Computed values

Calculations on orthorhombic SnSc₃Te₂ (Immm, orthorhombic) with r2SCAN+rVV10 yield a modulus of elasticity in shear of 41 GPa and a Young's modulus E of 102 GPa.

Experimentally, UN (Fm-3m) has a Young's modulus of 265 GPa. Experimentally, UN (NaCl type, Fm-3m) has a shear modulus of 101 GPa. Calculations on UN (R-3m) with DFT-r2SCAN yield a modulus of elasticity in shear of 92 GPa and a Young's modulus E of 237 GPa.